AlGeO3 (P-31m); r2SCAN; distance to the next valence band 0.73 eV